Within HISS+SOC, the (11-20) surface of Cd2Zn2Se3Te in R3m (10.5 Å film) is found to have an IP of 6.08 eV.

A substitutional N impurity at the O site in a sheet of Sr2ZnO2I2 (on 1 of 8 sublattice sites) was studied in HSE06, where its IP equals 5.88 eV.

the YO2(010) surface in #12 (t_film = 3.7 Å) was studied in r2SCAN, where its IP equals 4.86 eV.

Within HSE12s, the (100) surface of TiSiC2 in P-4m2 (14.3 Å film) is found to have an IP of 4.73 eV.

Within PBEsol, the (010) surface of Sn3GeSi2 in Cm (8.5 Å film, hydrogen-capped) is found to have an IP of 4.52 eV.

the HgIn4P4S(11-20) surface in #160 (t_film = 8.3 Å) was studied in r2SCAN, where its IP equals 5.67 eV.

A free-standing 2D crystal of InAlCl6 was studied in HISS, where its IP equals 9.54 eV.

Within HSE06, the In4GaPAs4(010) surface in #8 (t_film = 8.4 Å) is found to have an IP of 5.39 eV.